Crystal; System; Theory; Remark; per-cell infrared absorption intensity for light polarized normal to the surface [km/mol]
α-cristobalite SiO₂(101) slab bearing 4.9 single silanols (≡Si-OH) per square nanometer of surface; band of the torsion of NH2 bonded to Mo (one mode per cell) at the reacting site after the step O-MoCl4* + NH3 → O-MoCl3(NH2)* + HCl (earlier: MoCl5 binds at O-H and loses Cl as HCl), lateral cell size 1.6 nm²; DFT-PBEsol; "not checked against measurements; the product may have lower forms"; 0.0